{"formula": "Sr2ZnNi2(PO4)4", "sg": "P1", "xc": "r²SCAN+U", "theoretical smallest direct band-gap energy E_g,dir [eV]": 0.48}